Calculated properties

Compound, Symmetry, System, experiment, Theory, Remark, Result
PdAgF₄, -, "film, in (100) orientation,, approximately 11 Å in thickness, {110}-oriented in the parent tetragonal frame, bromine in place of the outermost fluorine", -, PBEsol+DMFT, -, largest lasting magnetic moment of any d shell in the paramagnetic regime 1.591 μ_B; max. instantaneous d moment 1.723 μ_B
FeCo2, C2/m, "(001) surface, 11.9 Å film", -, SOGGA, doubtful: it includes the strain energy of another functional's geometry, surface energy σ 3.17 J m-2
Y₂PTe, "P6₃/mmc, #194", -, -, r²SCAN, -, V/N 26.0 Å³ per atom
Ni₄Cu₄Zn(001), "I4/mmm, #139", 5.3 Å thick, -, HSE06, -, mean density of states in a window of roughly ±0.2 eV centred on EF 0.425 states/eV per atom
SrCo2Ga5, Immm, "(100) surface, 4.0 Å film", -, HSE12, doubtful: it includes the strain energy of another functional's geometry, surface energy σ 1.16 J m-2
Sc₄AsS₃(100), "I4/mmm, #139", 13.1 Å thick, -, PBEsol, -, surface energy σ 0.66 J m-2
ZrO2, C2/m, "(010) surface, 10.4 Å film", "ZrO2 (monoclinic, P21/c): mean surface energy 3.4 J/m² (surface enthalpy, anhydrous surface, averaged over facets, calorimetry on nanoparticles)", rigid-ion Morse (force field), -, surface energy σ 2.40 J m-2
MgAl₁₀O₁₆, "R3m, #160", "neutral oxygen vacancy (V_O) (site 4 of 8), calculated in a cell of 27 atoms", -, r²SCAN, -, average outward relaxation of the first-neighbor shell around the defect -0.064 Å; maximum atomic displacement in the host lattice 0.188 Å
Ni5GeAs2, Immm, "(001) surface, 5.6 Å film", -, r2SCAN+rVV10, -, surface energy σ 1.51 J m-2
NaSrVF₆, "P312, #149", "neutral native sodium interstitial (Naᵢ), calculated in a cell of 27 atoms", -, r2SCAN+D3(BJ), -, calculated largest eigenvalue gap in the neighborhood of the Fermi level 4.425 eV; calculated gap between the highest occupied and lowest unoccupied levels 0.000 eV
Sc₂SbS(11-20), "R3m, #160", 3.7 Å thick, -, LDA, -, mean density of states in a window of roughly ±0.2 eV centred on EF 0.678 states/eV per atom
Mg2HgZnTe4, P3m1, -, -, r²SCAN, -, V/N 32.9 Å³ per atom
TaPd₉In₂, "I4/mmm, #139", -, -, HSE06, -, calculated Eg 0.00 eV
NbMoAs3, Cm, -, -, r²SCAN, -, calculated Eg 0.00 eV
ScRu₃Sn₂(10-10), "P-3m1, #164", 11.7 Å thick, -, PBEsol, -, mean density of states in a window of roughly ±0.2 eV centred on EF 0.635 states/eV per atom
Nb₂Ru, "I4/mmm, #139", -, -, PBEsol, -, mean density of states in a window of roughly ±0.2 eV centred on EF 0.927 states/eV per atom; average band velocity magnitude at EF 4.099 10⁵ m/s; modulus of rigidity (Hill average) 60.47 GPa; Hill Young's modulus EH 166.9 GPa; C11 299.8 GPa; C12 244.7 GPa
Ta₂Zn₃Al₃, "Pmmm, #47", "indium on the zinc site (In_Zn) (next to 4 Al, 4 Ta and 4 Zn), sublattice concentration 1/12", -, TM, -, mean density of states in a window of roughly ±0.4 eV centred on EF 0.365 states/eV per atom
SiGe, "R3, #146", "aluminum on the germanium site (Al_Ge) (next to 2 Ge and 2 Si), sublattice concentration 1/16", -, PBEsol, -, mean density of states in a window of roughly ±0.4 eV centred on EF 0.155 states/eV per atom
Ba₃Hf₂ZrO₉, "P-3m1, #164", "niobium on the hafnium site (Nb_Hf), sublattice concentration 1/6", -, BEEF-vdW, doubtful: it includes the strain energy of another functional's geometry, energy of substitution 3.27 eV
lithium monophosphide (LiP), "P2₁/c, #14", "(010) surface plane, 7.4 Å thick", -, PBEsol, -, work function 4.34 eV
Zr3Ti2N5, Immm, -, -, HSE06, doubtful: it includes the strain energy of another functional's geometry, E_f -1.79 eV per atom
BaAuO₂, "P6₃/mmc, #194", -, -, r²SCAN, -, a 4.224 Å; c-axis length 12.04 Å
Zn₂SnPbAs₂Sb₂, "C2, #5", -, -, r²SCAN, -, density 6.073 g/cm³; average nearest-neighbour interatomic distance 2.578 Å; a 8.639 Å; length of lattice vector b 12.39 Å; c-axis length 6.122 Å; angle β between the conventional lattice vectors a and c 134.8 deg
Rb₂MnHgCl₆(100), "Fm-3m, #225", 14.4 Å thick, -, r2SCAN+rVV10, not the ground state, ionization potential (IP) 5.82 eV
Np₂Ni₂In, "P4/mbm, #127", -, -, rVV10, not the ground state, magnetic moment 1.40 μB/atom
LaNiGeN(100), "P4/nmm, #129", 7.6 Å thick, -, HSE06, doubtful: it includes the strain energy of another functional's geometry, surface energy σ 1.26 J m-2
CsIBr2, R-3m, -, -, vdW-DF3-opt1, -, lowest Γ-point phonon frequency excluding acoustic modes (imaginary reported as negative) 49.19 cm-1
Mg₂Zn₃SSe₄, "R3m, #160", "bismuth on the magnesium site (Bi_Mg) (site 2 of 2), sublattice concentration 1/8", -, r²SCAN, -, energy of substitution 4.32 eV
La₄AgZn₂Al, "R-3m, #166", "tin on the aluminum site (Sn_Al), sublattice concentration 1/4", -, r2SCAN+D3(BJ)-ATM+SOC, -, mean density of states in a window of roughly ±0.4 eV centred on EF 0.914 states/eV per atom
TiTa₂Nb₆, "C2/m, #12", -, -, HSE06, -, calculated Eg 0.00 eV
Li3In2, R-3m, "(10-11) surface, 11.7 Å film", -, PBEsol, -, calculated Eg 0.00 eV
L12 trinickel silicide, -, "chromium on the silicon site (Cr_Si), sublattice concentration 1/8", -, HSE06, -, mean density of states in a window of roughly ±0.4 eV centred on EF 0.250 states/eV per atom; spin polarization ratio near the Fermi energy 52.67 %; net spin magnetisation per cell 10.22 μ_B; maximum local spin moment 3.111 μ_B